r2SCAN+U predicts that Co1 O6 Pb2 Te1 (space group R-3) has an electron density of states mass of 0.64 m_e, an effective density of conduction states at 300 K of 1.3e+19 per cm³, a distance to the next conduction band of its spin of 0.69 eV, a hole mass of 3.0 m_e, a hole density of states mass of 6.7 m_e and an effective density of valence states at 300 K of 4.4e+20 per cm³. r2SCAN+U predicts that O7 Pu2 Rb2 (space group P2<sub>1</sub>/c) has a sizes of spin moments (with spin-orbit coupling, Pu) of 1.60 μB.